DFT results

Calculations on TiNiGe (Pnma) (+1.5% biaxial strain in (001), no Poisson relaxation) with r2SCAN meta-GGA yield an average nearest-neighbor distance ⟨dNN⟩ of 2.461 Å, a shortest Ti nearest-neighbour distance of 2.636 Å and a maximum distance from Ti to its first-shell neighbors of 3.015 Å.